{"formula": "Ta2Rh", "sg": "No. 140", "xc": "SCAN", "density of states within about 0.2 eV of the Fermi energy [states/eV per atom]": 0.762}
{"formula": "SrMgAg2Si2", "sg": "No. 164", "xc": "HSE06 hybrid DFT", "formation enthalpy [eV/atom]": -0.2}
{"formula": "MnSeF", "sg": "No. 156", "xc": "DFT-LDA", "volume [Å³ per atom]": 16}
{"formula": "Sr2LaYAg2Se6", "sg": "No. 8", "xc": "HSE06 hybrid DFT", "calculated minimum direct band gap [eV]": 1.567}
{"formula": "PtP2", "sg": "No. 15", "xc": "r2SCAN meta-GGA", "calculated minimum direct band gap [eV]": 0.438}
{"formula": "Sn2C", "sg": "No. 225", "xc": "DFT (PBEsol)", "density of states within about 0.2 eV of the Fermi energy [states/eV per atom]": 0.283, "average band velocity magnitude at E_F [10⁵ m/s]": 7.560}
{"formula": "CoNiB2", "sg": "Amm2", "xc": "DFT (PBEsol)", "lowest optical phonon frequency at Γ (imaginary shown as negative) [cm^-1]": 242.5}
{"formula": "BaLaCuS2Se", "sg": "Cmcm", "xc": "PBEsol+D3", "electron effective mass [m₀]": 0.75}